DFT results

compound; symmetry; case; theory; result
scheelite-type BaWO4; I41/a; -0.75% biaxial strain in the (001) plane; HSE06@PBE; calculated smallest direct gap 6.570 eV
CrSO6; P4/mmm; -; CHGNet 0.3.0 (machine-learned potential); lowest optical phonon at the zone centre (negative if imaginary) -597.2 cm⁻¹
elemental sulfur; P3221; -; r2SCAN+D3(BJ); mean electron effective mass 0.64 electron masses
Rb2CdPbTe4; I-42m; -; BEEF-vdW; lowest optical phonon at the zone centre (negative if imaginary) 32.85 cm⁻¹